Calculations on the band of the S-H stretch of weakly hydrogen-bonded SH bonded to Ge (one mode per cell) at the reacting site after the step S-H* + SiMe3(NMe2) → S-SiMe3* + HNMe2 on Ge(100)-(2×1) surface made up of H–Ge–Ge–SH dimers with all SH groups on one side of the row (lateral cell size 1.3 nm²) with r2SCAN+rVV10 (remark: not checked against measurements; the product may have lower forms) yield an infrared intensity I⊥ (per cell, field perpendicular to the surface plane) of 1.3 km/mol.